Ge$_{3}$Si$_{2}$C(11$\bar{2}$0) slab (space group P3m1), film 3.7 angstroms in thickness / GGA-PBEsol / valence band maximum below the vacuum level 4.8 eV
ScAg8 (space group I4/mmm), (110) surface, 6.1 Å film / GGA-PBEsol / D(E) averaged from about 0.2 eV below to about 0.2 eV above E$_{F}$ 0.464 states/eV per atom
CoAu$_{5}$ (space group P4/mmm) / SevenNet-l3i5 (machine-learned potential) / lowest Γ-point phonon frequency excluding acoustic modes (imaginary reported as negative) 35.71 1/cm
ilmenite-type ZnGeO3 (space group R-3), Mn substituting for Zn, 1 in 8 / HSE06 hybrid DFT / theoretical largest eigenvalue gap in the neighborhood of the Fermi level 2.968 eV / theoretical HOMO-LUMO gap 2.968 eV / net spin magnetisation per cell 5 μ_B / largest local magnetic moment (spin contribution) 4.348 μ_B
VNbMo2O10 (space group P4mm), neutral Mo vacancy, 28-atom cell / r2SCAN meta-GGA (remark: doubtful) / D(E) averaged from about 0.4 eV below to about 0.4 eV above E$_{F}$ 0.131 states/eV per atom / spin polarisation in the vicinity of the Fermi level -94.34 % / net spin magnetisation per cell 2 μ_B
Hf$_{4}$MnRh$_{3}$(110) slab (space group P4/mmm), film 6.8 angstroms in thickness / HISS / theoretical E$_{gap}$ 0.0 eV
TiPdGe (space group P-6m2), (11-20) surface, 10.6 Å film / r2SCAN meta-GGA / D(E) averaged from about 0.2 eV below to about 0.2 eV above E$_{F}$ 0.606 states/eV per atom
Mg$_{2}$Rh$_{3}$In (space group Cmmm), V$_{\mathrm{In}}^{×}$ center, 54-atom simulation cell, with respect to the elemental phases / DFT-LDA (remark: doubtful: it includes the strain energy of another functional's geometry) / ΔE$_{f}$ 4.4 eV
Co4BC (space group Fdd2) / HISS (remark: doubtful: the cell and its end members may not have kept one structure) / mixing enthalpy with respect to Pnnm Co$_{2}$C and Pnnm Co$_{2}$B 240.2 meV per atom
IrPd$_{7}$ (space group Fm$\bar{3}$m), Co$_{\mathrm{Ir}}$ center, 1-in-4 replacement / r²SCAN+rVV10 (remark: doubtful) / D(E) averaged from about 0.4 eV below to about 0.4 eV above E$_{F}$ 1.304 states/eV per atom
AgZnIn (space group P3m1) / GAM (remark: doubtful) / D(E) averaged from about 0.4 eV below to about 0.4 eV above E$_{F}$ 0.345 states/eV per atom
Pb$_{2}$Ti$_{3}$O$_{8}$(110) slab (space group C2/m), film 10.6 angstroms in thickness / HSE06 hybrid DFT / theoretical E$_{gap}$ 3.8 eV
Hf$_{2}$PdGe$_{2}$ (space group P4/mbm), As$_{\mathrm{Ge}}$ center, 1-in-12 replacement / r²SCAN+D3(BJ) / substitution energy E$_{sub}$ 0.0 eV
CaMgAu$_{2}$(110) slab (space group P4/mmm), film 9.7 angstroms in thickness / HSE06 hybrid DFT (remark: doubtful: it includes the strain energy of another functional's geometry) / specific surface energy 0.6 J m⁻²
MgO (space group P63mc) / r2SCAN meta-GGA / theoretical direct band gap 4.307 eV [experiment: MgO (rocksalt, Fm-3m): band gap = 7.5 eV (approximate value)]
PbGe$_{3}$Te$_{12}$ (space group I4/mmm) / r2SCAN meta-GGA / D$_{calc}$ 6.598 g/cm3 / average nearest-neighbor distance 3.097 Å / unit-cell parameter a 8.864 Å / unit cell dimension c 12.53 Å / average bond length from Pb to its 6 closest atoms 3.231 Å / average bond length from Ge to its 6 closest atoms 3.102 Å
Sr$_{4}$Rh$_{2}$Au$_{2}$CN (space group I4/mmm) / HISS+SOC / average volume per atom 22 Å³/atom
Zr$_{3}$S$_{2}$Se$_{4}$ (space group C2/m) / rVV10 / incompressibility 36 GPa
Co$_{2}$Ag$_{3}$Al$_{2}$ (space group P$\bar{1}$) / MACE-MPA-0 (machine-learned potential) / average volume per atom 15 Å³/atom
6R-TaS$_{2}$ (space group R3m), Cr$_{\mathrm{Ta}}$ center (site 1 of 2), 1-in-8 replacement / PBEsol+DMFT / largest paramagnetic-state d-shell local moment at long times 2.779 μ_B / maximum short-time (τ = 0) d-shell moment 3.084 μ_B
CsInBr$_{3}$(010) slab (space group P$\bar{1}$), film 15.0 angstroms in thickness / HISS / electron affinity (EA) 2.6 eV
Hf2S3 (space group R-3), neutral S vacancy, 30-atom cell, S-rich / r2SCAN meta-GGA / ΔE$_{f}$ 4.5 eV
U$_{2}$Sb$_{2}$BiAs (space group P$\bar{4}$m2) / PET-OMat-S (machine-learned potential) / average volume per atom 26 Å³/atom
YZnGeN$_{3}$ (space group Cc), Ga$_{\mathrm{Ge}}$ center, 1-in-6 replacement / r2SCAN meta-GGA / net spin magnetisation per cell 1 μ_B / largest local magnetic moment (spin contribution) 0.379 μ_B
Pd3Au4AgSn8 (space group P-3m1), neutral Ag-on-Au antisite (next to 2 Pd and 6 Sn), 48-atom cell / HSE06 hybrid DFT / D(E) averaged from about 0.4 eV below to about 0.4 eV above E$_{F}$ 0.297 states/eV per atom
NiIn$_{2}$ (space group Fddd) / r²SCAN+rVV10 / average volume per atom 18 Å³/atom
Sr$_{2}$CuGe$_{2}$O$_{7}$(100) slab (space group P$\bar{4}$2$_{1}$m), film 8.3 angstroms in thickness / GGA-PBEsol / valence band maximum below the vacuum level 4.4 eV
TmNiSb(110) slab (space group F$\bar{4}$3m), film 4.4 angstroms in thickness / PBEsol+DMFT / largest paramagnetic-state d-shell local moment at long times 0.046 μ_B / maximum short-time (τ = 0) d-shell moment 0.961 μ_B / quasi-particle mass in units of the bare band mass 1.083
Zn$_{4}$SeS$_{2}$Te (space group I$\bar{4}$) / PBEsol+D3(BJ)+U / hole effective mass m$_{h}$* harmonically averaged over directions 0.377 m0
CdAl$_{4}$As$_{4}$Se (space group R3m), Te$_{\mathrm{As}}$ center (site 1 of 4), 1-in-16 replacement / vdW-DF-cx / theoretical largest eigenvalue gap in the neighborhood of the Fermi level 1.369 eV / theoretical HOMO-LUMO gap 0.000 eV
W2Mo3S2Se8, Al substituting for Mo (site 3 of 3) in a sheet, 1 in 6 / HSE06 hybrid DFT (remark: doubtful: the run may have ended in a false, metastable or unconverged electronic or spin state) / theoretical largest eigenvalue gap in the neighborhood of the Fermi level 0.808 eV / theoretical HOMO-LUMO gap 0.121 eV / largest local magnetic moment (spin contribution) 0.839 μ_B
SiO$_{2}$ (space group P1), V$_{\mathrm{Si}}^{×}$ center (site 3 of 3), supercell of 48 atoms, under oxygen-rich conditions / r2SCAN meta-GGA (remark: doubtful: two programs disagree under PBEsol) / ΔE$_{f}$ 3.7 eV